Simulation summary

Calculations on the band of the bend of OH bonded to Si (mixed with the C-C stretch of CH3 bonded to C; the lower in wavenumber of 2 such; 2 modes per cell) at the reacting site after the step O-SiMe3* + SiH2(NEt2)2 → O-SiH2(NEt2)* + SiMe3(NEt2) (earlier: SiMe3(NMe2) binds at O-H and loses NMe2 as HNMe2) on α-cristobalite SiO2(101) slab bearing 4.9 single silanols (≡Si-OH) per square nanometer of surface (1.6 nm² supercell) with r2SCAN+rVV10 (remark: the product may have lower forms) yield a share of the named motion in the band of 40 %.